DFT results

[r²SCAN+U] Cs2CoO3 (Cmcm): atomic volume = 22.4 Å3/atom
[r²SCAN+rVV10] Ta2BS2 (P-3m1): atomic volume = 16.5 Å3/atom
[r2SCAN] CdHfF6 (R-3): atomic volume = 16.8 Å3/atom
[r2SCAN] RaAg2 (Fd-3m): atomic volume = 27.7 Å3/atom